Simulation summary

compound & symmetry & method & result \\
\hline
Ba₂CoO₆H₆ & P2₁/c & DFT-HSE06 & calculated least direct gap 4.76 eV \\
Sn₂GaSb & I4̄2d & r2SCAN+rVV10 & field gradient Vzz (Ga) -0.63 ×10²¹ V/m²; field gradient's asymmetry (Ga) 0.00; quadrupole coupling size (Ga) 2.62 MHz; highest NQR line (Ga) 1.31 MHz; field gradient Vzz (Sn) -23.3 ×10²¹ V/m²; field gradient's asymmetry (Sn) 0.56 \\